Formula	Symmetry	Case	experiment	Theory	Remark	Formation energy [eV]
GeSi11	P31m, trigonal	neutral Li(i), Si-rich environment, 36 atoms per supercell	-	DFT (PBEsol)	-	0.02
Mg6LaSc	P4/mmm, tetragonal	neutral V(Mg) (next to 2 La, 10 Mg and 2 Sc), supercell size: 32 atoms, reference: pure elements	-	r2SCAN+D3(BJ)	-	1.18
YCu3Al2	P6/mmm, hexagonal	neutral Al(Cu), supercell size: 54 atoms, reference: pure elements	-	DFT (r2SCAN)	-	-0.25
Ba6RhPd2Au	R3, rhombohedral	neutral V(Pd) (next to 6 Ba and 1 Rh), supercell size: 30 atoms, reference: pure elements	-	DFT (PBEsol)	-	0.64
Sc2TiMnSi2	P-4m2, tetragonal	neutral H(i), supercell size: 24 atoms, reference: pure elements	-	MACE-MPA-0 (machine-learned potential)	-	-0.74
Hf4SnC2Bi	P-6m2, hexagonal	neutral Bi(Sn), supercell size: 32 atoms, reference: pure elements	-	MACE-MPA-0 (machine-learned potential)	-	0.69
elemental bismuth	P6_3/mmc, hexagonal	neutral V(Bi), supercell size: 32 atoms, reference: pure elements	Bi (rhombohedral, R-3m): vacancy formation energy = 0.35 eV	hybrid DFT (HSE06)	doubtful: it includes the strain energy of another functional's geometry	1.48
Zn4Se3Te	Amm2, orthorhombic	neutral V(Zn) (next to 2 Se and 2 Te), supercell size: 32 atoms, reference: pure elements	-	DFT (PBEsol)	-	2.37
LiMoS2	P-1, triclinic	neutral Mo(Li) (site 1 of 2), supercell size: 32 atoms, reference: pure elements	-	r2SCAN+rVV10	-	3.33
Y5Zr3N8	R-3m, rhombohedral	neutral V(Y) (site 2 of 3), supercell size: 32 atoms, reference: pure elements	-	DFT (r2SCAN)	-	4.70
Ti2AlSn	P4/mmm, tetragonal	neutral C(i), supercell size: 32 atoms, reference: pure elements	-	r2SCAN-L	doubtful: it includes the strain energy of another functional's geometry	-0.54
Ti4AlSiC2	P-6m2, hexagonal	neutral V(Ti) (site 1 of 2), supercell size: 32 atoms, reference: pure elements	-	mBEEF	doubtful: it includes the strain energy of another functional's geometry	5.21
Au7Bi	Fm-3m, cubic	neutral V(Au) (next to 10 Au and 2 Bi), Au-rich environment, 32 atoms per supercell	-	DFT (r2SCAN)	-	0.05
Li2MgSi	F-43m, cubic	neutral V(Mg), supercell size: 64 atoms, reference: pure elements	-	hybrid DFT (HSE06)	doubtful: it includes the strain energy of another functional's geometry	-0.50
magnesium telluride	P4_2/mnm, tetragonal	neutral V(Te), Mg-rich environment, 32 atoms per supercell	-	DFT (r2SCAN)	-	1.98
Cs2PtP2	Cmcm, orthorhombic	neutral He(i), supercell size: 30 atoms, reference: pure elements	-	DFT (r2SCAN)	-	0.37